Task: estimate the DFT (PBEsol) result for an isolated Al adatom at an Co-alloyed B-type step edge on Al(111) (Co in alternate edge sites) (remark: the adatom is metastable, as it's lower once it enters or rearranges the surface; the adatom is partly embedded, or the surface buckles under it; the clean slab's structure differs between functionals; the added element's arrangement is assumed).
Answer: closest Co contact distance at the base of the step 2.30 Å, Bader partial charge at the base of the step 0.56 e and Hirshfeld spin moment, absolute value, at the step's foot 0.00 μB

Q: What does RPBE give for a single In adatom at a close-packed step of fcc Co(100)?
A: The closest Co contact distance at the base of the step is 2.70 Å, the Bader partial charge at the base of the step is 0.25 e and the Hirshfeld spin moment, absolute value, at the step's foot is 0.11 μB.